First-principles data

HSE06+D3(BJ) gives Ir incorporated on the Ti sublattice (Ir<sub>Ti</sub>) in TiS<sub>3</sub> (P2<sub>1</sub>/m) (sublattice concentration 1/8) an energy of substitution of 5.24 eV.